{"formula": "BP", "sg": "F-43m", "case": "perfect dislocation of pure screw character, Burgers vector 1/2⟨110⟩, line along ⟨110⟩, core structure: shuffle set, in the middle of a six-membered ring, dipole array with cores 16 Å apart", "xc": "dielectric-dependent r2SCAN hybrid on r2SCAN geometries", "remark": "the same calculation in r2SCAN missed its lab check; the lowest core is split in two, so its energy depends on the cell", "core energy relative to the lowest-energy core structure in r2SCAN [eV/Å]": 0.391}
{"formula": "quartz (SiO2)", "sg": "P3_221", "case": "Cu in an interstitial position, spin magnetic moments of 1 and 0 μB in charge states 0 and -1, respectively, metastable in charge state -1", "xc": "DD-r2SCAN", "remark": "one charge is never the lowest (negative U)", "acceptor level (0/-1) above E_v [eV]": 7.77, "acceptor level (0/-1) below E_c [eV]": 2.81}
{"formula": "diamond (C)", "case": "As on a lattice site, in the q = +1 charge state", "xc": "HSE06", "remark": "from a small supercell, whose images affect the defect strongly", "interatomic separation r(As-C) for the 4 C atoms closest to As [Å]": 1.76, "radial force constant k_r between As and each of its 4 nearest C neighbours [eV/Å²]": 31.9}
{"formula": "wurtzite AlN with Ga on 12.5% of the cation sites and Lu on 12.5% of the cation sites", "case": "stress-free, one quasi-random Al36Ga6Lu6N48 cell", "xc": "r2SCAN+rVV10", "remark": "this method missed its lab check", "high-frequency relative permittivity ε_∞ perpendicular to c": 4.68, "high-frequency dielectric constant parallel to the c axis": 4.85}
{"formula": "water-induced Si–O bond scission in aqueous Si(OSiH3)F2-OSiH3 (a molecular model of SiO2)", "case": "associative route in pure H₂O, 3 explicit waters in addition to the reactants", "xc": "PBE0-D3(BJ)/SMD//B3LYP-D4", "remark": "this method missed its lab check; in ωB97M-V/SMD it lies below a neighboring minimum, so is no barrier from that side", "ΔG of TS2 vs. separated reactants (H transfer, 25 °C) [kJ mol⁻¹]": 29.4}
{"formula": "wet chemical oxidation of the Si-Ge bond in SiGe (cluster model SiH(GeH3)(SiH3)-GeH3) by HO2⁻ in water", "case": "reactants plus 3 explicit H2O, etchant conc. 1 M, multistep oxidative route", "xc": "ωB97M-V/SMD//B3LYP-D4", "remark": "this method missed its lab check; ωB97M-V's barriers for Ge and SiGe are far above those from measured etch rates", "overall free-energy barrier ΔG‡ (25 °C, largest climb from the reactants or any earlier minimum) [kJ mol⁻¹]": 52.7, "log10 of the pseudo-first-order Eyring rate constant per bond in s⁻¹ at 25 °C and 1 mol/L etchant": 3.6, "base-10 logarithm of the second-order rate constant per bond in L/(mol·s) from the Eyring equation at 25 °C and infinite dilution": 3.6}
{"formula": "otherwise clean Si(001)-2×1 with in-plane strain ε∥ = −1.5%", "case": "reaction BH2* → BH* + H* (decomposition of an adsorbed fragment; the group's H moves to a surface Si atom that is three or more bonds from its site, and its B atom bonds to a surface Si atom that is two bonds from its site) at the two atoms of one dimer (Si-BH2 and Si-H), slab model with a 2.29 nm² lateral cell", "xc": "RPBE//r2SCAN+rVV10", "remark": "not checked against measurements; the initial surface has a lower form; the surface rearranged as it relaxed", "reaction energy to the product at the most stable site found [eV]": -0.90}
{"formula": "low-density a-InGaZnO4 (ρ = 5.53 g/cm³)", "case": "In atom (bonded to 4 O and 1 H; to 5 O without the defect; 1.90 Å from the defect) at an O vacancy holding one H (charge -1; as H on metal; the missing O was bonded to 1 In and 2 Ga; nearest metals Ga at 1.6 Å, In at 2.1 Å, Ga at 2.5 Å, Zn at 3.4 Å and In at 3.5 Å)", "xc": "r2SCAN", "remark": "not checked against measurements; a learned potential made the glass; metals trap two of the electrons, and in HSE06 such forms are almost never as stable as charge +1; includes a lasting rearrangement of the glass; without the cell's charged background, about 0.2 eV higher per unit of positive charge; with the core hole its sign may differ", "In 1s XPS binding energy shift (initial-state approximation) referenced to the mean of all In sites in the defect-free film [eV]": 0.14, "In 1s binding energy shift in the initial-state approximation, relative to the same atom without the defect [eV]": -0.26}
{"formula": "clean NiSi(010) surface (indexed in Pnma with b as the shortest axis)", "case": "surface Si atom (bonded to 4 Ni and Si, and to F of the adsorbate; 0.1 Å above the adsorbate-free surface's top heavy atom) beside reacted BF3 (split into BF2 (on Si) and F (on Si)), areal coverage of 0.89 per square nanometer", "xc": "r2SCAN ΔSCF on r2SCAN+rVV10 geometries", "remark": "its lab check passed, but had no case like this; the thin slab distorts; the surface is metastable, as it has a lower form; other products may be lower", "Si 2p3/2 core-level binding energy relative to E_F (calibrated against one experimental peak) [eV]": 100.04, "ΔBE(Si 2p3/2) vs. the substrate peak [eV]": 0.47, "Si 2p3/2 CLS in the initial-state approximation, relative to the substrate peak [eV]": 0.18, "Si 2p3/2 XPS shift due to final-state effects, measured from the substrate's own peak [eV]": 0.29}
{"formula": "interstitial O in amorphous In-Ga-O with an In/Ga atomic ratio of 2/1", "case": "peroxo site, q = 0 geometry: d(O–Ga) = 2.07 Å, d(O–In) = 2.31 and 2.55 Å, d(O′–In) = 2.14 and 2.19 Å", "xc": "HSE06", "remark": "a learned potential made the glass; not checked against measurements, and a related check on crystals missed; the RPA puts such levels lower in energy; one site in one model", "transition level (0/-2) below E_c [eV]": 0.68}
{"formula": "C_O in the TiN(001)–m-ZrO2(010)–TiN(001) capacitor stack", "case": "3.1 Å from the electrode's outer plane at interface 1, in the monoclinic ZrO2, at a site bonded to 1 Ti + 2 Zr, 9.2×10¹³ per cm²", "xc": "PBEsol", "remark": "one site in one model; the defect moves or rebonds away from this site; includes a wider rearrangement of the stack; not checked against measurements", "formation energy at the electrode Fermi level, referenced to graphite and molecular O2 [eV]": 6.01}
{"formula": "amorphous GaZnO_x (Ga/Zn = 2/1)", "case": "O atom (neighbours Ga at 1.84 Å (which has 3 O), Zn at 1.92 Å (4 O), Ga at 2.18 Å (5 O); 2.02 Å from the defect) at an O vacancy holding one H (charge 0; as H on metal; the missing O was bonded to 2 Ga and 1 Zn; nearest metals Zn at 1.8 Å, Ga at 1.8 Å, Ga at 2.4 Å, Ga at 3.0 Å and Ga at 3.3 Å)", "xc": "LAK on r2SCAN geometries", "remark": "a learned potential made the glass; this form is never the stable one in HSE06", "site-projected s spin magnetisation (PAW sphere) [electrons]": 0.009, "on-site p spin magnetisation within the PAW radius [electrons]": 0.119}
{"formula": "hydroxylated α-Al2O3 substrate, (0001) face, bridging OH site density 15.3 nm⁻²", "case": "reaction O-Hf(NEtMe)3* + H2O → O-Hf(NEtMe)2(OH)* + HNEtMe (co-reactant's ligand exchange; following O-H* + Hf(NEtMe)4 → O-Hf(NEtMe)3* + HNEtMe; the grafted Hf is bonded to one O and two OH of the surface), slab model with a 1.37 nm² lateral cell", "xc": "rev-vdW-DF2//r2SCAN+rVV10", "remark": "r2SCAN+rVV10 missed its lab check on barriers", "surface reaction barrier from the adsorbed reactant, E_act [eV]": 0.85, "TS energy vs. separated reactants [eV]": 0.22, "reverse reaction barrier relative to the adsorbed product state [eV]": 1.41}
{"formula": "gas-phase dissociation SbCl2(NHMe) → SbCl2 + NHMe", "xc": "CCSD(T)//ωB97X-D3(BJ)", "remark": "not checked against measurements", "bond dissociation energy at 0 K [eV]": 2.70}
{"formula": "amorphous phase of In-Ga-Zn-O with 1:1:4 cation stoichiometry", "case": "O atom (bonded to 4 Zn; 3.74 Å from the defect) at an O vacancy (charge +2; the missing O was bonded to 2 Ga and 1 Zn; nearest metals Zn at 2.6 Å, Ga at 3.0 Å, Zn at 3.1 Å, Ga at 3.1 Å and In at 3.1 Å)", "xc": "HSE06 on r2SCAN geometries", "remark": "such values missed their lab check; a learned potential made the glass; includes a lasting rearrangement of the glass", "C_Q(¹⁷O) [MHz]": 1.60}
{"formula": "the gas-phase dissociative ionization e⁻ + VI → V + I⁺ + 2 e⁻", "xc": "PBE0-D3(BJ)//ωB97X-D3(BJ)", "remark": "not checked against measurements; includes a large, rough spin-orbit shift; a ground state's spin is unsure", "thermochemical reaction threshold ΔE(0 K) [eV]": 13.78}
{"formula": "reaction Mo(C6H6)* → Mo(cyclo[CCHCHCHCHCH])* + H* on Si-terminated tetragonal MoSi2(112)", "xc": "rev-vdW-DF2", "remark": "this method missed its lab check", "intrinsic activation energy of the surface step, from the adsorbed reactant [eV]": 1.92}
{"formula": "the gas-phase reaction SiH3OCH(CH2N(CH3)2)(CH3) → SiHOCH(CH2N(CH3)2)(CH3) + H2", "xc": "PBE0-D3(BJ)", "remark": "not checked against measurements", "molar reaction enthalpy at 298 K [kJ mol⁻¹]": 123.7, "ΔS_reaction (T = 298 K, P = 1 bar) [J/(mol K)]": 104}
{"formula": "an O vacancy near the interface of amorphous HfO2 on monolayer WSe2", "case": "3.5 Å into the amorphous HfO2 from interface 2, at a site bonded to 4 Hf", "xc": "r2SCAN+rVV10", "remark": "one site in one model; one charge is only metastable; not converged with the cell's size; the same calculation in HSE06 missed its lab check", "(+1/0) charge transition level above the VBM of monolayer WSe2 [eV]": 1.42}
{"formula": "zinc-blende ZnS(110), with one H2S for each top Zn, a third of them split into SH and H", "case": "surface Zn atom (bonded to 4 S; 2.0 Å below the surface's top heavy atom; one of 6 alike)", "xc": "r2SCAN ΔSCF on r2SCAN+rVV10 geometries", "remark": "its lab check passed, but had no case like this; the surface is metastable, as it has a lower form", "ΔBE(Zn 2p3/2) vs. the substrate peak [eV]": 0.08, "Zn 2p3/2 CLS in the initial-state approximation, relative to the substrate peak [eV]": -0.08, "Zn 2p3/2 XPS shift due to final-state effects, measured from the substrate's own peak [eV]": 0.16}
{"formula": "SiO2/Si0.75Ge0.25(001) system with the in-plane lattice parameter fixed to that of Si", "case": "O atom (bonded to 2 Si at 1.61 Å with an angle of 157°; 3.5 Å from the defect's centre; 2.2 Å into the amorphous SiO2 from the interface) at a Si dangling bond (backed by three Si) with As in place of the Si (charge 0; 0.6 Å into the Si0.75Ge0.25 from the interface) in a stack", "xc": "HSE06 ΔSCF", "remark": "atoms' shifts narrowly missed their lab check; one small model of the interface; the alloy is an ordered stand-in", "O 1s core-level shift relative to the same atom in the defect-free structure [eV]": -0.05}
{"formula": "AlN in non-crystalline form", "case": "one H2 molecule, at the bottleneck of one cell, in a ring of 3 Al and 3 N atoms, centered 1.78 Å from the nearest atom of the unperturbed glass, shortest contact H–Al 1.76 Å", "xc": "r2SCAN+rVV10", "remark": "a learned potential made the glass; for the intact gas, which may also react with the glass", "jump distance [Å]": 4.0, "net displacement of the most displaced host atom in the barrier-crossing event [Å]": 0.1, "E_m of that single hop from its higher-energy site (coarser settings) [eV]": 2.84, "single-jump E_a from the more stable side (coarser settings) [eV]": 3.47}
{"formula": "splitting of surface-bound Al(CH3CH(CH2)CH3)I into adsorbed Al(CH3CH(CH2)CH3) and one iodine adatom on an Al3Ta(110) slab terminated by aluminum", "xc": "rev-vdW-DF2", "remark": "this method missed its lab check; no saddle was found on the path", "maximum energy along the proposed reaction path, relative to the adsorbed reactant [eV]": 0.34}
{"formula": "Mo(PhEt)2 adsorbed on Mo(111)", "case": "PhEt: ethylbenzene", "xc": "rev-vdW-DF2", "remark": "this method missed its lab check on binding energies; some starts fell apart, so it may be short-lived", "Gibbs free energy change on adsorption (harmonic) at 200 °C and 10 Pa [eV]": -0.86, "Gibbs free energy change on adsorption (harmonic) at 300 °C and 10 Pa [eV]": -0.58, "Gibbs free energy change on adsorption (harmonic) at 400 °C and 10 Pa [eV]": -0.30}